Computed values

Within rev-vdW-DF2, the reaction SiCl2OCH(CH3)2* → CH3CH(CH3)O* + SiCl2* on Si/Ti-terminated Ti5Si3(0001) (remark: this method missed its lab check; the program warned about an electronic state; the barrier may be too low, as DFT didn't follow the whole path) is found to have an activation barrier from the adsorbed reactant of 0.93 eV.
Within rev-vdW-DF2, Ti(C6H6)2 adsorbed on Si-terminated C54-TiSi2(111) precovered with 3.9 N(CH3)2 per nm² (1.82 nm² cell) is found to have a net Bader charge on the adsorbate of -0.01 e, a work function change on adsorption of 0.00 eV and a highest harmonic wavenumber of the adsorbate of 3127 cm-1.
Within r2SCAN+rVV10, HfO2 + 12.5 at.% Sc + 6.25 at.% Mo (cation basis), orthorhombic Pbca, antipolar (cell and ions relaxed to zero stress, single Hf26Sc4Mo2O64 SQS cell) (remark: not checked against measurements) is found to have an energy relative to the polar Pca21 phase of -9.5 meV per formula unit.
Within RPBE, a 2-atom Mn cluster on Ir(111) (lowest form found, unreacted with the surface) (remark: the same calculation in r2SCAN+rVV10 missed its lab check) is found to have a binding energy per atom against isolated adatoms (positive if bound) of -0.01 eV, an energy to detach one atom as an isolated adatom of -0.02 eV and a binding energy per atom against free atoms (positive if bound) of 3.28 eV.
Within LAK on r2SCAN geometries, an In atom (neighbours O at 2.04, 2.10, 2.10, 2.12, 2.37 and 2.50 Å; nearest metal Zn at 3.05 Å; 2.33 Å from the defect) at interstitial H (charge +1; as a hydroxyl; nearest metals In at 2.3 Å, In at 2.5 Å, In at 2.6 Å, Zn at 2.7 Å and In at 2.8 Å) in a-In–Ga–Zn–O with cation ratio In:Ga:Zn = 3:2:1 (remark: such values missed their lab check, which had only other elements; a learned potential made the glass) is found to have a quadrupole coupling C_Q of ¹¹⁵In of -229 MHz and a field-gradient asymmetry η of 0.89.
Y on La's site next to Zr on La's site in hexagonal La2O3 [P-3m1] (charge 0, spin 1/2, about Cs symmetry, nucleus: Zr with 5 O at 2.06 to 2.13 Å, part of the defect and with the most spin) was studied in r2SCAN on HSE06 geometries (remark: this charge is never the stable one; the isotropic part lacks core polarization; in a test radical the isotropic part was over 25% off the all-electron value), where its axial ⁹¹Zr hyperfine coupling b (A∥ = a + 2b) equals -6.47 MHz.
Within r²SCAN, an O atom (bonded to 1 In, 1 Ga and 1 Zn; 3.47 Å from the defect) at an O vacancy with one H 2.5 Å away (charge -1; as H on metal; the missing O was bonded to 2 In, 1 Ga and 1 Zn; the metals nearest to the vacant site are In at 1.8 Å, In at 1.9 Å, Ga at 2.3 Å, Zn at 2.5 Å and Zn at 3.7 Å) in amorphous In-Ga-Zn oxide (In:Ga:Zn = 1:3:2) (remark: such values missed their lab check; a learned potential made the glass; metals trap two of the electrons, and in HSE06 such forms are almost never as stable as charge +1) is found to have a quadrupole coupling C_Q of ¹⁷O of 4.91 MHz and a field-gradient asymmetry η of 0.61.
Within r2SCAN-D4/SMD//B3LYP-D4, WO2(OH)–OWO2OH + H2O (aqueous W–O cleavage, WO3 cluster model) (hydrolyzed in pure water, 4 more waters included explicitly) (remark: this method missed its lab check; includes the metal's uptake of water; the metal may hold too few waters; forms with a further bridge, which can be much lower, were left out) is found to have a Gibbs energy of the reactant complex relative to the separated reactants (25 °C) of -61.4 kJ/mol, a Gibbs energy of the transition state relative to the separated reactants (W-O breaks, 25 °C) of -15.2 kJ/mol and a Gibbs energy of the product complex relative to the separated reactants (25 °C) of -32.9 kJ/mol.
Within ωB97M-V/C-PCM//B3LYP-D4, Si–O bond cleavage in Si(OH)2F-OH by H2O in the aqueous phase (neat H₂O, associative path, 3 added explicit H₂O) (remark: this method missed its lab check) is found to have a Gibbs energy of the fourth transition state relative to the separated reactants (Si-O breaks, 25 °C) of 37.0 kJ/mol and a Gibbs energy of the product complex relative to the separated reactants (25 °C) of 7.2 kJ/mol.
Within HSE06 on r2SCAN geometries, an extra Co atom in amorphous Na2Si2O5 (Fermi level at mid-gap) (remark: not checked against measurements; a learned potential made the glass) is found to have a most stable charge state of 2 e.
An O atom (bonded to 2 In and 1 Ga; 2.95 Å from the defect) at an O vacancy holding one H (charge -1; as H on metal; the missing O was bonded to 3 In and 1 Ga; nearest metals In at 2.1 Å, In at 2.2 Å, Ga at 2.5 Å, In at 2.7 Å and In at 3.6 Å) in amorphous indium-gallium oxide (3:1 In:Ga) was studied in LAK on r2SCAN geometries (remark: such values missed their lab check; a learned potential made the glass; it may ionize in a larger cell; metals trap two of the electrons, and in HSE06 such forms are almost never as stable as charge +1), where its quadrupole coupling C_Q of ¹⁷O equals 4.57 MHz.
Within r2SCAN ΔSCF on r2SCAN+rVV10 geometries, a surface Ti atom (bonded to 6 O; 1.5 Å below the adsorbate-free surface's top heavy atom; Ti-O 1.81 to 2.16 Å) beside intact adsorbed ZrCl4 on surface-hydroxylated anatase TiO2(001) (4.7 OH_t/nm²) (adsorbate coverage of 0.78 per nm²) (remark: its lab check passed, but had no case like this; the real surface's full reconstruction is left out; less sure, as electrons probably drifted into a level that the hole pulls down; less sure for a transition metal in a compound) is found to have a core-level Ti 2p3/2 binding-energy shift (relative to the substrate's own line) of -0.28 eV and a final-state (screening) part of the Ti 2p3/2 shift (relative to the substrate's own line) of 0.24 eV.
the gas–solid reaction HfI4(g) + 5 SiHCl3(g) → HfSi(s) + 4 SiCl3I(g) + H2(g) + 3 HCl(g), written per HfI4 molecule was studied in RPBE//rev-vdW-DF2 (remark: this method missed its lab check, putting depositions too far uphill), where its electronic reaction energy equals 3.65 eV, its reaction free energy with each gas at 1 bar (200 °C) equals 2.56 eV, its reaction free energy with each gas at 1 bar (300 °C) equals 2.35 eV and its reaction free energy with each gas at 1 bar (400 °C) equals 2.15 eV.
Within HSE06, interstitial H near Si3N4-covered polar faces of GaN (Ga-face (0001) GaN/amorphous Si3N4 interface 1, 1.0 Å on the a-Si3N4 side, bonded to 1 N in charge state +1, to 1 Si in charge state -1) (remark: one site in one model) is found to have a net spin moment (charge state +1) of 0.00 μB, a length of the H atom's shortest bond, to N (charge state +1) of 1.023 Å and an intrinsic atomic orbital (IAO) charge of the H atom (charge state +1) of 0.31 e.
Within RPBE//rev-vdW-DF2, the reaction SiHCl3* → SiHCl2* + Cl* on Si-terminated Mo3Si(110) precovered with 8.9 Cl per nm² (1.35 nm² cell) (remark: not checked against measurements; the layer rearranges into a higher form than its reference, and a lower one may exist) is found to have a reaction energy (each species adsorbed separately) of 3.94 eV.
the reaction Ru(cymene)(chd)* → Ru(chd)* + cymene* on Ru(10-15) precovered with 5.9 CO per nm² (1.69 nm² cell, chd: 1,3-cyclohexadiene, cymene: p-cymene) was studied in harmonic transition-state theory on optB88-vdW//rev-vdW-DF2 (remark: the same calculation in rev-vdW-DF2 missed its lab check on clean surfaces' barriers; an adsorbate's ring lies on the surface, and has nearly left its metal; the barrier may be too high, as the path starts above the reactants' lowest state; only an estimate, as no saddle converged; may be too fast, as any rise to the separated fragments isn't counted), where its log10 of the forward rate constant in s⁻¹ (200 °C) equals -3.1, its log10 of the forward rate constant in s⁻¹ (300 °C) equals -0.2 and its log10 of the forward rate constant in s⁻¹ (400 °C) equals 1.8.